RbCaTaS4 [P21/m]; r2SCAN+rVV10; Vzz(Rb): -2.25 ×10²¹ V/m²; asymmetry parameter η of the Rb EFG tensor: 0.50; Rb quadrupolar coupling constant CQ (absolute value): 7.26 MHz; highest Rb NQR frequency: 3.78 MHz; Vzz(Ca): 1.97 ×10²¹ V/m²; asymmetry parameter η of the Ca EFG tensor: 0.44
YAu6Sn [C2/m]; DFT (r2SCAN); mean atoms-in-molecules (AIM) basin volume for Y: 13.7 Å³; mean atoms-in-molecules (AIM) basin volume for Au: 20.6 Å³; mean atoms-in-molecules (AIM) basin volume for Sn: 17.6 Å³